Computed values

- orthorhombic CaY5Ag3 (Amm2, no. 38): GGA-PBEsol mixing energy relative to Ca2Ag and Y2Ag in the P-62m structure 31.89 meV/atom